First-principles data

With ωB97X-D3(BJ), we obtain for gaseous GeH2Ph (name: dihydrido(phenyl)germanium) a zero-point vibrational energy of 2.882 eV.
With ωB97X-D3(BJ), we obtain for gaseous RhMeCl2⁻ (doublet, anion of: dichloro(methyl)rhodium) a zero-point vibrational energy of 1.030 eV and a highest vibrational frequency in the harmonic approximation of 3132 cm⁻¹.
With ωB97X-D3(BJ), we obtain for gaseous TeCl(SH)⁺ (doublet, cation of: chloro(sulfanyl)tellurium) a zero-point vibrational energy of 0.295 eV.
Calculations on gaseous GeCl2(NHMe2)⁺ (doublet, cation of: dichloro(dimethylamine)germanium) with ωB97X-D3(BJ) yield a zero-point vibrational energy of 2.716 eV.
With ωB97X-D3(BJ), we obtain for gaseous Pd(allyl)F⁺ (doublet, cation of: (allyl)fluoropalladium) a zero-point vibrational energy of 2.006 eV.
With ωB97X-D3(BJ), we obtain for gaseous GaMe(CF3)⁺ (singlet, cation of: methyl(trifluoromethyl)gallium) a zero-point vibrational energy of 1.365 eV.
Calculations on gaseous BiOCl⁻ (doublet, anion of: chlorooxobismuth) with ωB97X-D3(BJ) yield a zero-point vibrational energy of 0.071 eV.
With ωB97X-D3(BJ), we obtain for gaseous Cu(N2)⁺ (singlet, cation of: (dinitrogen)copper) a zero-point vibrational energy of 0.201 eV.
With ωB97X-D3(BJ), we obtain for gaseous IrH(CO)4⁺ (doublet, cation of: tetracarbonylhydridoiridium) a zero-point vibrational energy of 1.138 eV.
Calculations on gaseous P(SiH3) (name: (silyl)phosphorus) with ωB97X-D3(BJ) yield a zero-point vibrational energy of 0.684 eV, a minimum harmonic frequency ω_min of 473 cm⁻¹ and a highest vibrational frequency in the harmonic approximation of 2241 cm⁻¹.
Calculations on gaseous Mo(PF3)4 (name: tetrakis(trifluorophosphine)molybdenum) with ωB97X-D3(BJ) yield a zero-point vibrational energy of 1.194 eV.
Calculations on gaseous SbFBr2⁺ (doublet, cation of: dibromofluoroantimony) with ωB97X-D3(BJ) yield a zero-point vibrational energy of 0.100 eV.
Calculations on gaseous Pt(CO)3⁻ (doublet, anion of: tricarbonylplatinum) with ωB97X-D3(BJ) yield a zero-point vibrational energy of 0.621 eV, a minimum harmonic frequency ω_min of 59 cm⁻¹ and a highest vibrational frequency in the harmonic approximation of 2040 cm⁻¹.
With ωB97X-D3(BJ), we obtain for gaseous ZnH2 (name: zinc dihydride) a zero-point vibrational energy of 0.320 eV.
Calculations on gaseous OsS⁺ (sextet, cation of: osmium monosulfide) with ωB97X-D3(BJ) (remark: a ground state's spin is unsure) yield a zero-point vibrational energy of 0.034 eV and a harmonic wavenumber (ωe) of 545 cm⁻¹.
With ωB97X-D3(BJ), we obtain for gaseous AlCl(NCO) (name: chloro(isocyanato)aluminium) a zero-point vibrational energy of 0.408 eV, a minimum harmonic frequency ω_min of 49 cm⁻¹ and a highest vibrational frequency in the harmonic approximation of 2365 cm⁻¹.